DFT results

the learned potential PET-MAD (on structures that it relaxed and DFT didn't) run on NaLi2AsO4 in Pmn21, ion: Li, by: vacancy finished: Em for Li vacancy migration (ML potential) = 0.88 eV, Em(V_Li) for 3D percolation (MLIP) = 1.45 eV
the learned potential PET-OMat (on structures that it relaxed and DFT didn't) run on LiCrGeO4 in Imma, ion: Li, by: vacancy finished: Em for Li vacancy migration (ML potential) = 0.30 eV, Em(V_Li) for 3D percolation (MLIP) = 0.66 eV
the learned potential PET-OMat (on structures that it relaxed and DFT didn't) run on Li2O4U in C2/m, ion: Li, by: vacancy finished: Em for Li vacancy migration (ML potential) = 0.47 eV, Em(V_Li) for 3D percolation (MLIP) = 0.88 eV
the learned potential PET-MAD (on structures that it relaxed and DFT didn't) run on AlLiO2 in I4_1/amd, ion: Li, by: vacancy finished: Em for Li vacancy migration (ML potential) = 1.03 eV, Em(V_Li) for 3D percolation (MLIP) = 1.03 eV
the learned potential PET-MAD (on structures that it relaxed and DFT didn't) run on AcLiO4Zr in P4/nmm, ion: Li, by: vacancy finished: Em for Li vacancy migration (ML potential) = 0.22 eV
the learned potential PET-MAD (on structures that it relaxed and DFT didn't) run on Li2LuO4Sc in P2/c, ion: Li, by: vacancy finished: Em for Li vacancy migration (ML potential) = 0.67 eV, Em(V_Li) for 3D percolation (MLIP) = 0.73 eV
the learned potential PET-MAD (on structures that it relaxed and DFT didn't) run on LiRhSn4 in I4/mcm, ion: Li, by: vacancy finished: Em for Li vacancy migration (ML potential) = 1.13 eV